r2SCAN ΔSCF predicts that an O atom (of a hydroxyl; neighbours In at 2.05 Å (which has 5 O), In at 2.15 Å (6 O); H at 0.999 Å; 1.0 Å from the defect) at an O vacancy holding two H (charge +2; as one H on metal and a hydroxyl; the missing O was bonded to 3 In and 1 Zn; nearest metals Zn at 1.7 Å, In at 2.2 Å, In at 2.3 Å, In at 2.5 Å and Zn at 3.0 Å) in InGaZnO4 in the amorphous phase (remark: a learned potential made the glass; without the cell's charged background, about 0.2 eV higher per unit of positive charge) has an E_B(O 1s) − ⟨E_B(O 1s, defect-free film)⟩ of 0.47 eV.